orthorhombic Ba$_2$Au$_3$CuAs$_4$ [C222], Li-for-Au substitution (5-fold site), substitution level 1/9
functional: GGA-PBEsol
substitutional energy: -0.4 eV

monoclinic CrO$_2$F$_2$ [P2$_1$/c], vanadium-for-Cr substitution, substitution level 1/8
functional: r²SCAN+rVV10
remark: doubtful: this method may have relaxed the cell to another structure than the given one
lattice parameter along the a axis: 7.950 Å
unit cell dimension b: 4.226 Å
cell length c: 8.194 Å
average distance from the dopant site to its 4 nearest neighbors: 1.691 Å
change in cell volume per atom: 0.240 %

ThAu$_2$In, (110) thin film, thickness ≈ 12 Å, Ag substituted for the outermost Au
functional: HSE
theoretical VBM–CBM gap: 0.0 eV

IrZn2Ge [P63/mmc], (0001) surface, 12.3 Å film
functional: r²SCAN
theoretical VBM–CBM gap: 0.0 eV

BaSr3Si8 [P-3m1]
functional: DFT-LDA
theoretical VBM–CBM gap: 0.0 eV

LaPdSn [P-62m], (10-10) surface, 6.6 Å film
functional: PBEsol+DMFT
theoretical VBM–CBM gap: 0.0 eV

tetragonal WRh$_2$Al [P4/mmm]
functional: HSE
stiffness matrix element C33: 434.4 GPa
stiffness matrix element C44: 182.8 GPa
Poisson's ratio (Voigt–Reuss–Hill average): 0.254
longitudinal acoustic velocity (polycrystalline average): 6.226 km/s
transverse acoustic velocity v$_T$ in polycrystalline form: 3.573 km/s
Debye characteristic temperature from elastic data: 493.7 K

trigonal HfZr$_3$Sb$_2$P$_2$ [P3m1]
functional: r²SCAN
lowest ω$_{opt}$(Γ) (< 0 if imaginary): 86.88 1/cm

alpha-YSF [P4/nmm], (100) slab, 14.9 Å thick film
functional: PET-OMAD-S (machine-learned potential)
surface formation energy: 0.9 J/m2

rhombohedral WPt$_5$ [R32], (10$\bar{1}$0) slab, 6.9 Å thick film
functional: r²SCAN
workfunction: 5.2 eV

monoclinic HfNb$_{11}$ [C2/m]
functional: r²SCAN
lattice parameter along the a axis: 4.697 Å
unit cell dimension b: 14.10 Å
cell length c: 6.653 Å

monoclinic Cu$_3$Ga$_3$Se$_2$Te$_4$ [Cc], neutral Te-on-Se antisite (site 2 of 2), 24-atom supercell, referenced to the pure elements
functional: r²SCAN
energy of formation: 0.4 eV

cubic ZrBi [P2$_1$3]
functional: HSE
theoretical VBM–CBM gap: 0.0 eV

monoclinic Tl$_2$HfSe$_3$ [P2$_1$/m], two-dimensional crystal, thickness 1 layer
functional: HISS+SOC
electron affinity: 3.2 eV

hexagonal Hf$_5$Si$_3$ [P6$_3$/mcm], In-for-Si substitution, substitution level 1/12
functional: r²SCAN+rVV10
density of states within about 0.4 eV of the Fermi energy: 0.447 states/eV per atom

rhombohedral Zr$_2$GaN [R3m]
functional: TM
density of states within about 0.2 eV of the Fermi energy: 0.402 states/eV per atom
mean magnitude of the group velocity on the Fermi surface: 4.401 10⁵ m/s

WC-type RuB, (11$\bar{2}$0) slab, 9.9 Å thick film
functional: GGA-PBEsol
workfunction: 4.5 eV

monoclinic Li$_2$ScMnSe$_4$ [P2/m], Bi-for-Se substitution (next to 3 Li, 2 Mn and 1 Sc), substitution level 1/16
functional: HSE
density of states within about 0.4 eV of the Fermi energy: 0.128 states/eV per atom
spin polarization ratio near the Fermi energy: 74.18 %
net magnetic moment of the simulation cell (spin only): 15 μB
highest spin moment of any atom: 4.416 μB

orthorhombic AuAg$_4$In$_7$ [Amm2], neutral Au-on-In antisite (10-fold site), 24 atoms per supercell
functional: r²SCAN+rVV10
density of states within about 0.4 eV of the Fermi energy: 0.353 states/eV per atom

orthorhombic HfRuSi [Pnma], (010) slab, 8.1 Å thick film
functional: PET-OMAD-S (machine-learned potential)
surface formation energy: 2.5 J/m2

tetragonal NbRh [P4/mmm]
functional: PBEsol+DMFT
maximum PM-phase persistent d-shell moment: 0.097 μB
largest equal-time local magnetic moment of any d shell: 1.727 μB

monoclinic In$_3$AlP$_2$SbAs [Cm]
functional: DFT-LDA
remark: doubtful: the gap is so narrow that the bands may be inverted
harmonic average of the effective mass of holes over crystal directions: 0.106 m_0

tetragonal Co$_5$Si [P4/mmm], (110) slab, 5.4 Å thick film
functional: GGA-PBEsol
surface formation energy: 2.5 J/m2

Au4Ag [C2/m], (110) surface, 3.4 Å film
functional: rMS-RPBEl
remark: doubtful
workfunction: 4.9 eV

CsClF6 [R-3m]
functional: r²SCAN
lattice parameter along the a axis: 5.684 Å
cell length c: 15.05 Å
density ρ: 3.340 g/cm3
average distance from each atom to its closest neighbor: 1.975 Å
shortest nearest-neighbor distance: 1.799 Å

SrPb2Se3 [Immm]
functional: mBEEF
harmonic average of the effective mass of holes over crystal directions: 0.261 m_0

CaMgAuIn, (110) thin film, approximately 12 Å thick, indexed in the unit cell of the ordered structure
functional: HSE
theoretical VBM–CBM gap: 0.0 eV

trigonal SrInSnH [P3m1]
functional: r²SCAN
incompressibility: 39 GPa

orthorhombic PtNiCuAl [Pmmm], Fe-for-Ni substitution, substitution level 1/8
functional: r²SCAN
substitutional energy: 0.8 eV

tetragonal UNI [P4/nmm], two-dimensional crystal, thickness 1 layer
functional: rVV10+SOC
remark: doubtful
density of states within about 0.2 eV of the Fermi energy: 0.987 states/eV per atom

triclinic Y$_3$CuO$_6$ [P$\bar{1}$], Sc-for-Y substitution (6-fold site), substitution level 1/9
functional: r²SCAN
substitutional energy: 0.2 eV

orthorhombic InAl$_2$P$_2$Sb [Imm2], (100) slab, 12.3 Å thick film
functional: GGA-PBEsol
ionization energy: 5.0 eV